Calculated properties

- AlF3 on Al-terminated NiAl(100): detailed balance with unit sticking on optB88-vdW//rev-vdW-DF2 (remark: the same calculation in rev-vdW-DF2 missed its lab check on binding energies) log10 of the thermal desorption rate constant k_des in s⁻¹ at 200 °C -12.4, log10 of the thermal desorption rate constant k_des in s⁻¹ at 300 °C -7.4, log10 of the thermal desorption rate constant k_des in s⁻¹ at 400 °C -3.9
- ZrO2:Ga (Pca2₁, 6.25% cation-site substitution, 1.56% of O sites vacant for charge balance), (001) epitaxial film, biaxial strain of -3%, alloy modelled by one Zr30Ga2O63 SQS, spatially uniform switching by oxygen transit through the metal planes, via Pbcm: GGA-PBEsol (remark: not checked against measurements) polarization reversal barrier 89.5 meV per formula unit, reaction energy of polarization switching, E_final − E_initial, without dopant rearrangement 11.7 meV per formula unit, half of the polarisation reversal 2P_s along the c-axis 69.3 μC cm⁻²
- SiO2(101) (α-cristobalite, 4.9 single silanols/nm²), band of the rock of CH3 bonded to O (4 modes per cell) at the reacting site after the step O-Hf(OMe)3* → O-HfH(OMe)2* + H2C=O (earlier: Hf(OMe)4 monomer binds at O-H and loses OMe as MeOH), slab model with a cell area of 1.6 nm²: r2SCAN+rVV10 (remark: such values missed their lab check in r2SCAN+rVV10; the product may have lower forms) intensity-weighted mean harmonic frequency 1178 cm-1, harmonic wavenumber with deuterium substituted for hydrogen 910 cm-1
- rutile TiO2 in P42/mnm, Pd on Ti's site, charge -1, spin 1/2, about D2h symmetry: DD-PBE0 on HSE06 geometries net unpaired spin on all oxygen atoms combined 0.21 electrons, net unpaired spin on all palladium atoms combined 0.58 electrons, net unpaired spin on all titanium atoms combined 0.21 electrons
- extra Sc atom in OSG (SiCOH) with a methyl group on every Si, EF at midgap: DD-PBE0 on r2SCAN geometries (remark: not checked against measurements; the glass is a bond-switching model; a higher charge may be more stable) q of the most stable charge state 1 e
- amorphous In-Ga-Zn oxide (In:Ga:Zn = 5:1:6), O atom (bonded to 2 In and 2 Zn; to 1 In and 2 Zn without the defect; 2.57 Å from the defect) at interstitial H (charge -1; as H on metal; nearest metals Zn at 1.7 Å, In at 1.9 Å, Zn at 2.2 Å, Zn at 3.3 Å and In at 3.5 Å): HSE06 on r2SCAN geometries (remark: such values missed their lab check; a learned potential made the glass; usually not the lowest form at this charge) oxygen-17 quadrupolar coupling C_Q 2.76 MHz
- LaCl3(10-10), reaction La(Me2amd)3* → La vacancy + La(Me2amd)3(g) (Me2amd = N,N'-dimethylacetamidinate) at a top La atom (originally bonded to 8 Cl), 1.96 nm² cell: HSE06-D3(BJ)//r2SCAN+rVV10 (remark: not checked against measurements; a state may be metastable) energy cost of releasing the etch product from the surface into the gas phase 4.26 eV
- amorphous indium gallium zinc oxide with an atomic ratio of In:Ga:Zn = 2:3:1, O atom (bonded to 1 In and 3 Ga; 3.67 Å from the defect) at an O vacancy with one H 3.0 Å away (charge -1; as H on metal; the missing O was bonded to 2 Ga and 1 Zn; the metals nearest to the vacant site are Zn at 1.8 Å, In at 2.0 Å, In at 2.5 Å, Ga at 3.3 Å and Ga at 3.5 Å): r²SCAN (remark: such values missed their lab check; a learned potential made the glass; metals trap two of the electrons, and in HSE06 such forms are almost never as stable as charge +1; includes a lasting rearrangement of the glass) oxygen-17 quadrupolar coupling C_Q 3.77 MHz, electric field gradient asymmetry parameter 0.11
- elementary step CH3OH* → CH3O* + H* on Rh(211) precovered with 1.7 cyclopentadienyl groups per nm², periodic surface cell of 1.78 square nanometres: optB88-vdW//rev-vdW-DF2 (remark: not checked against measurements; the search may have missed a lower arrangement of the layer) reaction energy with each species adsorbed separately -0.60 eV
- galena (PbS) in Fm-3m, Pt in an interstitial position (Pt(i)): HSE d_min(Pt–S), q = 0 2.29 Å
- AlSc in Pm-3m, Cd substitutional on Sc (CdSc), chemical potentials bounded by the elemental phases or spontaneous vacancy formation, competing compounds not considered: RPBE on r2SCAN geometries (remark: not checked against measurements) defect formation energy of dissolved Cd, Sc-rich chemical potentials, bulk Cd reference 1.18 eV, defect formation energy of dissolved Cd, Al-rich chemical potentials, bulk Cd reference 0.32 eV
- SiCl3CH3 adsorbed on Co(0001): r2SCAN+rVV10//rev-vdW-DF2 (remark: the same calculation in rev-vdW-DF2 missed its lab check on binding energies) Gibbs adsorption energy within the harmonic approximation at 200 °C and 10 Pa 0.60 eV, Gibbs adsorption energy within the harmonic approximation at 300 °C and 10 Pa 0.84 eV, Gibbs adsorption energy within the harmonic approximation at 400 °C and 10 Pa 1.07 eV
- SiF2(CH3)(OSiH3) + H2O reaction yielding SiF2(OH)(CH3) + SiH3(OH) in water, in pure water, 1 M undissociated molecules, continuum solvation only: PBE0-D3(BJ)/SMD//B3LYP-D4 (remark: checked against only a few measurements) free energy of reaction ΔGr (T = 25 °C) 4.6 kJ/mol
- Al2Pt in Fm-3m, substrate-free layer, 3.15 nm thick, parallel to the (100) plane, 21 atomic layers thick, Al-terminated top and bottom, current in the [011] direction at 300 K, site-projected within atomic spheres: r²SCAN fraction of the ballistic conductance carried by surface states (more than 75% of their weight within 5 Å of the surface) 4 %
- monoclinic (P21/c) ZrO2 with Y on 6.25% of cation sites and Cl on 3.12% of anion sites, fully relaxed, single Zr30Y2O62Cl2 SQS: r²SCAN mean static dielectric constant at fixed strain 20.7, minimum principal static dielectric constant (clamped, constant strain) 17.4, middle principal static relative permittivity at fixed strain 21.9, highest principal static relative permittivity at constant strain 22.9
- 3C-SiC in F-43m, P–vacancy complex (PSi–VSi), 3C stacking, Q = 0 e, electron spin 3/2, symmetry ≈ Cs: PBEsol on HSE06 geometries net unpaired spin on all carbon atoms combined 2.78 electrons, net unpaired spin on all phosphorus atoms combined 0.02 electrons, net unpaired spin on all silicon atoms combined 0.21 electrons
- SiO2-capped Si0.5Ge0.5(001) pseudomorphically strained to silicon, Ge atom (bonded to 2 Si at 2.36 to 2.38 Å and 2 Ge at 2.42 to 2.43 Å; 3.3 Å from the defect's centre; 7.6 Å into the Si0.5Ge0.5 from the other interface) at interstitial H (charge +1; 8.3 Å into the Si0.5Ge0.5 from the interface) in a stack: r2SCAN ΔSCF on HSE06 geometries (remark: atoms' shifts narrowly missed their lab check; one small model of the interface; the alloy is an ordered stand-in) ΔBE(Ge 2p) vs. the interior average of defect-free Si0.5Ge0.5 0.40 eV
- ZrC in Fm-3m, dissolved Sb, rich limits set by the pure elements or spontaneous vacancies, ignoring other compounds: RPBE on r2SCAN geometries (remark: not checked against measurements) equilibrium activation energy for diffusion by the interstitial mechanism, relative to its most stable site (Zr-rich limit) 8.27 eV, equilibrium activation energy for diffusion by the interstitial mechanism, relative to its most stable site (C-rich limit) 7.89 eV
- pair of neutral Tc and Pb atoms in vacuum, lowest-lying state found, central collision (b = 0), energy in the centre-of-mass frame: scalar-relativistic CCSD(T) (remark: not checked against measurements) closest-approach distance at 300 eV 0.997 Å, closest-approach distance at 1000 eV 0.748 Å, closest-approach distance at 3000 eV 0.548 Å
- elementary step RuHCl3* + H* → RuCl3* + H2* on Al/Ru-terminated RuAl(110): harmonic transition-state theory on RPBE//rev-vdW-DF2 (remark: the path's real top is probably higher; probably too high; only an estimate, as no saddle converged) lg(kf/s⁻¹) at 200 °C, site-normalised, unit coverages 5.1, lg(kf/s⁻¹) at 300 °C, site-normalised, unit coverages 6.7, lg(kf/s⁻¹) at 400 °C, site-normalised, unit coverages 7.9, lg(k_rev/s⁻¹) at 300 °C, site-normalised, unit coverages 12.5
- monoclinic ZrO2 in P21/c, N–Si complex (NO–SiZr), S = 1/2 center of charge 0 and roughly C1 symmetry, on the O site coordinated by 4 Zr at 2.21 Å on average: DD-PBE0 on HSE06 geometries (remark: this charge is never the stable one) net unpaired spin on all nitrogen atoms combined 0.78 electrons, net unpaired spin on all oxygen atoms combined 0.21 electrons, net unpaired spin on all silicon atoms combined 0.00 electrons, net unpaired spin on all zirconium atoms combined 0.01 electrons
- decomposition of Si2H6* into SiH3SiH2* and H* over Ni/Si-terminated NiSi(010) (lattice constants ordered b < a < c): r2SCAN+rVV10//rev-vdW-DF2 (remark: the same calculation in rev-vdW-DF2 missed its lab check; further bonds break past the saddle) energy of the activated complex relative to the reactant in the gas phase -1.49 eV
- bare tetragonal SrTiO3(001), TiO2-ended, ordered monolayer of the phosphonic acid C6H7O3P (R-PO(OH)2 → RPO3H* + H*, R = phenyl, H* on a surface anion): r2SCAN+rVV10 on rev-vdW-DF2 geometries (remark: not checked against measurements; a small difference, which magnifies errors) differential reaction energy per molecule from 2.20 to 3.30 molecules/nm² (negative = favorable) -3.7 eV
- amorphous Ga-Zn-O with Ga:Zn = 1:1, metal with a share of the trapped electrons at an O vacancy (charge 0): HSE06 ΔSCF on r2SCAN geometries (remark: not checked against measurements; a learned potential made the glass; some sites include a lasting rearrangement of the glass) Zn 2p chemical shift with respect to the average Zn 2p binding energy in the defect-free film, highest of 21 sites where that atom is zinc 0.73 eV, 1σ of the Zn 2p CLS (N = 21 sites with Zn as that atom) 0.30 eV, average Zn 2p chemical shift for zinc bonded to 2 O (5 sites, relative to the mean zinc binding energy in the defect-free film) 0.32 eV, average Zn 2p chemical shift for zinc bonded to 3 O (16 sites, relative to the mean zinc binding energy in the defect-free film) 0.04 eV
- aqueous conversion of [Ge(C6H5O3)(OH)3(H2O)] (distorted octahedral, singlet, ligand bound by 1 carbonyl O and 1 phenolic O) to [Ge(C6H5O3)(OH)3] (trigonal bipyramidal, singlet, ligand bound by 1 carbonyl O and 1 phenolic O), balanced by liquid water; ligand, in any protonation state: maltolate: LC-ωPBE-D3(BJ)/SMD//B3LYP-D4 with no outer waters (remark: not checked against measurements) standard Gibbs free energy change at 25 °C -24.7 kJ/mol
- amorphous ZrSiO4, reaction Si-O + H2 → Si-H + H-O of one molecule with one Si-O bond, at one 1.59 Å bond picked for a low transition state, with the attacked Si bonded to 4 O, and the leaving O to 1 Si and 1 Zr at an angle of 126° to the bond, in the product: r2SCAN+rVV10 (remark: a learned potential made the glass; other bonds change too; the attacked bond doesn't fully break) internuclear distance r between the attacked silicon and the leaving oxygen 1.73 Å, Si(attacked)–H(attacking, from the molecule) distance 1.64 Å, distance d(H–H) between the molecule's attacking atom and the atom being transferred 2.31 Å, leaving O–transferred H separation 0.99 Å
- 6-layer stack of BN in Ab Bc Ab Bc Ca Ab stacking, stacking written from the bottom layer up, anion sites capitalized: rev-vdW-DF2 with spin-orbit coupling (remark: not checked against measurements) VBM at K relative to the vacuum level above -5.621 eV, layer-projected weight of the valence band maximum (VBM) on layer 1 from the bottom 98 %, layer-projected weight of the valence band maximum (VBM) on layer 2 from the bottom 0.00 %, layer-projected weight of the valence band maximum (VBM) on layer 3 from the bottom 2 %, layer-projected weight of the valence band maximum (VBM) on layer 4 from the bottom 0.00 %, layer-projected weight of the valence band maximum (VBM) on layer 5 from the bottom 0.00 %
- bare Ru(0001) slab, surface Ru atom (bonded to 9 Ru, and to W of the adsorbate; 0.1 Å below the adsorbate-free surface's top heavy atom) beside intact adsorbed W(NtBu)2(NMe2)2, areal coverage of 0.63 per square nanometer: r2SCAN on r2SCAN+rVV10 geometries (remark: partly dissociated, with a bond stretched by over 18%; at best metastable, as a reacted form is lower) ground-state Bader charge of Ru -0.20 e, Ru Bader charge (core-hole state, incl. hole charge) -0.49 e
- β-Ga2O3 in C2/m, Mn substitutional on Ga (MnGa), octahedral Ga site, charge state +1, 3 unpaired electrons, no free-carrier scattering, 1×10²⁰ cm⁻³: r2SCAN + T-matrix and Boltzmann transport (remark: this method missed its lab check on dopants that give free carriers; the defect's scattering is probably a little low; leaves out scattering by the defect's spin or reorientation; the longest shear waves are probably too slow) mean phonon-defect scattering rate τ⁻¹ at 1 THz from the force-constant perturbation VK alone 0.062 ns⁻¹
- rutile GeO2 in P42/mnm, Ni on Ge's site, charge -2, spin 1, about D2h symmetry, nucleus: Ni with 6 O at 1.99 to 2.01 Å, part of the defect and with the most spin: r2SCAN on HSE06 geometries Voronoi atomic spin population ρ 1.680 electrons
- ZrB2 in P6/mmm, Re substitutional on Zr (ReZr): r²SCAN QTAIM atomic charge q(Re) 0.47 e, atomic magnetic moment of rhenium 0 Bohr magnetons, relaxation volume -6.5 Å3, shortest rhenium-boron distance 2.52 Å, shortest rhenium-zirconium distance 3.15 Å
- amorphous Al2O3 with 7.2 F per nm², C atom (bonded to H, 2 C and Pt, and to Al of the surface) of intact adsorbed Pt(MeCp)Me3, coverage 0.90 per nm²: r2SCAN ΔSCF on r2SCAN+rVV10 geometries (remark: not checked against measurements; one small patch, and a learned potential made the glass; the surface is metastable, as it has a lower form) core-level C 1s binding-energy shift (relative to C bonded to H, 2 C and Pt in gaseous Pt(MeCp)Me3, 1.43, 1.43 and 2.33 Å from its heavy neighbours) 0.80 eV, initial-state part of the C 1s shift (relative to C bonded to H, 2 C and Pt in gaseous Pt(MeCp)Me3, 1.43, 1.43 and 2.33 Å from its heavy neighbours) 1.56 eV, final-state (screening) part of the C 1s shift (relative to C bonded to H, 2 C and Pt in gaseous Pt(MeCp)Me3, 1.43, 1.43 and 2.33 Å from its heavy neighbours) -0.76 eV